Simulation summary

formula	space group	system	functional	lowest optical phonon frequency at Γ (imaginary shown as negative) [cm⁻¹]
ZnO	F-43m	+5.4% shear strain between [001] and [110]	MACE-MPA-0 (machine-learned potential)	353.7
In2Cu	Fm-3m	-	LDA	127.6